amorphous HfO2 bearing F, in a rearranged configuration, recoil ejection of HfF from the surface, Hf at z_top − 3.49 Å (z_top = highest atom), HfF kicked as one unit along the outward normal with its shared ligands, bonded to the surface via 4 Hf-O, 2 Hf-F and 1 F-Hf, A = 1.19 nm², T = 0 K, 26.12 eV recoil, single trajectory, fragment = kicked atoms + ligands that went with them − any that came off by r²SCAN molecular dynamics (remark: a learned potential made the glass) -> μ of the departing fragment within its integration spheres at 10.21 fs 0.00 μB, μ of the departing fragment within its integration spheres at 21.59 fs 0.00 μB, μ of the departing fragment within its integration spheres at 33.96 fs 0.00 μB, μ of the departing fragment within its integration spheres at 47.51 fs 0.00 μB, μ of the departing fragment within its integration spheres at 60.82 fs 0.00 μB, μ of the departing fragment within its integration spheres at 77.79 fs 0.00 μB
clean Al(110) + 13.3 Cl/nm², recoil ejection of AlCl from the surface, kick along the outward normal to the group fragment of 1 Al and 1 Cl as a whole with ligands that it shared with its neighbours, which has 6 Al-Al and 1 Cl-Al bonds to the surface and whose Al lies 5.69 Å below the highest atom, 0.90 nm² cell at 0 K, one trajectory after a recoil of 6.039 eV, the departing fragment being the kicked atoms with any ligands that hung on them, less any that have broken away by r²SCAN molecular dynamics (remark: may be off, as the trajectory didn't conserve energy well) -> μ of the departing fragment within its integration spheres at 13.57 fs 0.00 μB, μ of the departing fragment within its integration spheres at 27.28 fs 0.00 μB, μ of the departing fragment within its integration spheres at 44.15 fs 0.00 μB, μ of the departing fragment within its integration spheres at 63.77 fs 0.00 μB, μ of the departing fragment within its integration spheres at 97.7 fs 0.00 μB, μ of the departing fragment within its integration spheres at 140.55 fs 0.00 μB
reconstructed amorphous Al2O3 with OH, then OH replaced by F at 5.4 per nm², recoil ejection of AlF from the surface, simulated at 0 K in a 1.11 nm² cell, one trajectory: AlF (2 Al-O and 2 Al-F bonds to the surface, Al 1.39 Å below the highest atom) kicked as a whole along the outward normal with 12.31 eV, the departing fragment being the kicked atoms plus any ligands held on them, less any that have broken away by r²SCAN molecular dynamics (remark: a learned potential made the glass) -> μ of the departing fragment within its integration spheres at 103.99 fs 0.00 μB, μ of the departing fragment within its integration spheres at 139.99 fs 0.00 μB